Calculated properties

Compound	Symmetry	System	Functional	Result	observed
AgO	P4_2/mmc	-	r2SCAN meta-GGA	a-axis lattice constant 3.228 Å; unit-cell parameter c 5.564 Å; calculated density 7.093 g/cm³; average nearest-neighbor distance 2.131 Å	AgO (P21/c): density 7.483 g/cm³ (298 K)
HfWS4	P-6m2	-	r2SCAN+D3(BJ)	a-axis lattice constant 3.339 Å; unit-cell parameter c 12.35 Å; calculated density 6.833 g/cm³; average nearest-neighbor distance 2.476 Å	-
Ga4PAs2Sb	P-42m	-	r2SCAN meta-GGA	a-axis lattice constant 5.734 Å; unit-cell parameter c 5.726 Å; calculated density 5.128 g/cm³; average nearest-neighbor distance 2.447 Å	-
Y3As2Bi	P-3m1	-	r2SCAN meta-GGA	a-axis lattice constant 4.207 Å; unit-cell parameter c 10.49 Å; calculated density 6.461 g/cm³; average nearest-neighbor distance 2.957 Å; min. Bi–1NN distance 3.123 Å; longest Bi bond length in the first coordination shell 3.123 Å	-
PbCs2Cl2At2	I4/mmm	at 1.5 GPa	r2SCAN meta-GGA	a-axis lattice constant 5.601 Å; unit-cell parameter c 18.75 Å; calculated density 5.442 g/cm³; average nearest-neighbor distance 3.172 Å	-
NbTi3C2N2	Cmmm	-	r2SCAN meta-GGA	a-axis lattice constant 6.118 Å; unit-cell edge length b 8.639 Å; unit-cell parameter c 3.060 Å; calculated density 5.924 g/cm³; average nearest-neighbor distance 2.149 Å	-
Al2Se3	Imm2	-	r2SCAN meta-GGA	a-axis lattice constant 3.850 Å; unit-cell edge length b 11.66 Å; unit-cell parameter c 5.641 Å; calculated density 3.816 g/cm³; average nearest-neighbor distance 2.361 Å	Al2Se3 (α): density 3.91 g/cm³
NbYSe4	C2/c	-2% biaxial strain in the (010) plane	r2SCAN meta-GGA	a-axis lattice constant 7.997 Å; unit-cell edge length b 14.42 Å; unit-cell parameter c 6.313 Å; calculated density 5.649 g/cm³; average nearest-neighbor distance 2.558 Å; min. Nb–1NN distance 2.439 Å	-